{"compound": "a-MoO3 with 4.1 OH/nm² (Mo native oxide model)", "system": "full inhibitor layer of butanethiol (bound by BuSH + OH* → C4H9S* + H2O), 1.46 nm² cell, 4.1 molecules per nm²", "method": "r2SCAN+rVV10", "remark": "one patch of a glass that a learned potential made; the full layer is unfavourable at 200 °C and 100 Pa; this layer may not form", "E_HOMO − E_vac of the slab [eV]": -5.72, "E_CBM − E_vac of the slab [eV]": -4.53}
{"compound": "adsorbed manganese cluster of 5 atoms on clean GaN(10-10)", "system": "lowest form found, unreacted with the surface", "method": "rev-vdW-DF2", "remark": "the same calculation in r2SCAN+rVV10 missed its lab check", "cluster binding energy per atom vs. separated adatoms on the surface (positive = bound) [eV]": 0.49, "ΔE for detaching one adatom to infinite separation on the surface [eV]": 0.94, "per-atom atomization energy of the supported cluster, to free atoms and the bare surface [eV]": 2.82, "E_3 + E_2 − EN (adsorbed clusters, N the total number of atoms) [eV]": 1.55}